Computed values

neutral Ge atom interacting with a neutral Rh atom in vacuum, collision: head-on, energy: CM frame, electronic state: lowest found | scalar-relativistic PBE0 (remark: not checked against measurements) | minimum internuclear distance at a collision energy of 1 eV: 1.701 angstrom | minimum internuclear distance at a collision energy of 3 eV: 1.642 angstrom | minimum internuclear distance at a collision energy of 10 eV: 1.510 angstrom | minimum internuclear distance at a collision energy of 30 eV: 1.330 angstrom | minimum internuclear distance at a collision energy of 100 eV: 1.096 angstrom | minimum internuclear distance at a collision energy of 300 eV: 0.859 angstrom
initially bare amorphous InGaZnO4, after adsorbing 5.2 H per nm², reaction H(g) → H(surface), 1.16 nm² cell | rev-vdW-DF2//r2SCAN+rVV10 (remark: not checked against measurements; a rebuilt layer, which a real surface needn't reach; one patch of a glass that a learned potential made) | avg. reaction energy, zero to current coverage: -3.01 eV
pair of neutral La atoms in vacuum, lowest-energy electronic solution found, classical scattering integral over the repulsive part of the pair potential, energy as E_CM | scalar-relativistic MP2 (remark: not checked against measurements; less sure, as one determinant describes the pair poorly) | σ_MT(E = 100 eV): 6.57 Å² | σ_MT(E = 300 eV): 4.06 Å²
dissociative ionization of gas-phase CuCl2 by electron impact to give CuCl⁺ + Cl + 2e⁻ | ωB97M-V//ωB97X-D3(BJ) (remark: not checked against measurements; the double hybrid and the other functionals disagree) | 0 K thermochemical threshold energy: 12.58 eV
non-crystalline In-Ga oxide of metal composition In:Ga = 1:2, Ga atom (bonded to 5 O; 3.39 Å from the defect) at interstitial H (charge -1; as a hydroxyl; nearest metals In at 2.6 Å, In at 2.8 Å, Ga at 2.9 Å, Ga at 3.0 Å and Ga at 3.4 Å) | LAK on r2SCAN geometries (remark: such values missed their lab check; a learned potential made the glass; metals trap two of the electrons, and in HSE06 such forms are almost never as stable as charge +1; the sign means little, as η is near 1) | ⁷¹Ga QCC (C_Q): 13.0 MHz
a-Si3N4 with 4.3 NH2/nm² and 4.3 NH/nm², reaction [C6H4N3]* + Ru(tmm)(CO)3 → [C6H4N3]Ru(tmm)(CO)2* + CO (Ru(tmm)(CO)3 = tricarbonyl(trimethylenemethane)ruthenium) at a full inhibitor layer of benzotriazole (bound by benzotriazole + NH2* → C6H4N3* + NH3; 3.4 per nm²), 1.16 nm² supercell, gas pressure 10 Pa | transition-state theory on r2SCAN+rVV10 (remark: not checked against measurements; from a constrained structure, not a true saddle; its edge-sharing tetrahedra may be unusually reactive; one patch of a glass that a learned potential made; the slab has a lower form; with estimated vibrations) | log10 of the pre-exponential factor for the reaction from the adsorbed state in s⁻¹ at 250 °C: 13.5 | log10 of the first-order rate constant for reaction of the adsorbed species, in s⁻¹, at 250 °C: -25.0
GaAl7N8 (No. 8), substitutional As impurity at the Ga site, ordered alloy | G0W0@r2SCAN + r2SCAN relaxation energies (remark: a charge may not be stable; the host's gap may be too narrow; not converged with the cell's size; not checked against measurements) | (0/-) acceptor level above the valence band: 4.96 eV | (-/2-) double acceptor level above the valence band: 4.87 eV
the gas-phase dissociative electron attachment e⁻ + InMe2(NC4H8) → InMe2 + NC4H8⁻, ligand: pyrrolidino | B2GP-PLYP-D3(BJ)//ωB97X-D3(BJ) (remark: not checked against measurements) | 0 K thermochemical threshold energy: 2.17 eV